Na2MgBr2Cl2 (space group I4/mmm) by r²SCAN+SOC => m_e* 0.36 m0
Nb3Pt2 (space group P63/mmc) by HSE06 (remark: doubtful: it includes the strain energy of another functional's geometry) => formation energy from the elements -0.1 eV per atom
W2RuNi (space group P4/mmm) by PET-OMat-S (machine-learned potential) => volume per atom 14 Å3/atom
CoNi2In3 (space group P4/mmm) by PBEsol => DOS near E_F (about ±0.2 eV) 0.545 states/eV per atom, spin polarization near the Fermi level 0.78 %, G_VRH 51.05 GPa, VRH-averaged elastic modulus E 136.7 GPa, elastic tensor component C11 180.2 GPa, elastic tensor component C12 119.2 GPa
Sc3Cu2Li (space group P4/mmm), on the lattice of Sc3Cu2Zn by WC => DOS near E_F (about ±0.2 eV) 0.792 states/eV per atom
Tb2O2S (space group I4/mmm) by PBEsol => density 7.754 g/cm³, avg. NN distance r_NN 2.400 Å, lattice constant a 3.730 Å, lattice constant c 11.76 Å, average of the 22 shortest interatomic distances from the S site 3.471 Å [experiment: Tb2O2S (hexagonal, P-3m1): density = 7.66 g/cm³]
Mg2NiAg (space group Fm-3m) by HSE06 => DOS near E_F (about ±0.2 eV) 0.340 states/eV per atom, mean Fermi speed 10.30 10⁵ m/s, G_VRH 29.84 GPa, VRH-averaged elastic modulus E 79.26 GPa, elastic tensor component C11 93.95 GPa, elastic tensor component C12 68.31 GPa
Mg2GdNi9 (space group R-3m) by PBEsol (remark: doubtful) => spin polarization near the Fermi level 16.70 %
NbAg4 (space group C2/m) by HSE06 => calculated bandgap 0.0 eV
RhCo7 (space group P-6m2), -1.2% biaxial strain in the (11-20) plane by r2SCAN => DOS near E_F (about ±0.2 eV) 0.762 states/eV per atom, spin polarization near the Fermi level -62.10 %, maximum atom-resolved spin moment 1.920 μB, strain energy 3.376 meV per atom, mean in-plane stress (negative in compression) -3.895 GPa
C3H6Cl6Si3 (space group P-1), at 1 GPa by r²SCAN+D3(BJ)-ATM => calculated bandgap 5.7 eV
Ti2CrIr2NiIn2 (space group P-4m2) by LDA => orbital moment m_orb of the most strongly magnetic element 0.032 μB, Poisson's ratio (Voigt–Reuss–Hill average) 0.365, longitudinal wave speed c_L in a polycrystal 4.981 km/s, polycrystalline transverse sound velocity 2.296 km/s, θ_D^el 315.6 K
Fe2PtAl3 (space group P4/mmm) by PBEsol => DOS near E_F (about ±0.2 eV) 0.728 states/eV per atom, spin polarization near the Fermi level -42.72 %, G_VRH 85.10 GPa, VRH-averaged elastic modulus E 223.2 GPa, elastic tensor component C11 245.8 GPa, elastic tensor component C12 188.6 GPa
3R delafossite YCuO2, +3% biaxial strain in the (0001) plane, other dimensions held by HSE06 => calculated min. direct gap 4.040 eV, harmonic average of the effective mass of holes over crystal directions 2.696 m0, strain energy 19.74 meV per atom, mean in-plane stress (negative in compression) 6.890 GPa
Sc5Pt4Hg (space group P4/mmm) by MACE-MPA-0 (machine-learned potential) => formation energy from the elements -1.1 eV per atom
CsIF2 (space group P63/mmc) by BLYP => formation energy from the elements -2.1 eV per atom